Computed values

Crystal	Symmetry	Functional	Smallest splitting between the lowest and next conduction bands near the conduction band minimum [eV]	Electron effective mass in the lightest direction [m0]	Effective electron mass m$_{n}$* in the direction of largest mass [m0]	Energy of the lowest opposite-spin conduction state above the conduction band minimum [eV]	Energy of the next band above the CBM at the same k-point, relative to the CBM [eV]	Closest approach in energy of the top valence band to the next lower band around the VBM [eV]
wolframite-type MnMoO$_{4}$	-	r2SCAN+U+rVV10	0.06	1.47	9.28	0.00	0.21	0.00
chalcopyrite AgAlS$_{2}$	-	r2SCAN+rVV10	0.55	0.24	0.25	0.00	0.61	0.24
LiGeSbSe$_{3}$	P3m1	r2SCAN+rVV10	0.56	0.20	2.77	0.00	0.72	0.97
AgAlTeS	Cc	r2SCAN+rVV10	0.39	0.18	0.20	0.00	0.46	0.33